{"formula": "amorphous form of InGaZnO4", "case": "O atom (bonded to 2 Ga and 1 Zn at 1.84 to 1.98 Å) (the lower in coupling of 2 such), defect-free, quenched sample 7", "xc": "LAK on r2SCAN geometries", "remark": "such values missed their lab check; a learned potential made the glass; the sign means little, as η is near 1", "¹⁷O quadrupolar coupling constant C_Q [MHz]": -4.73}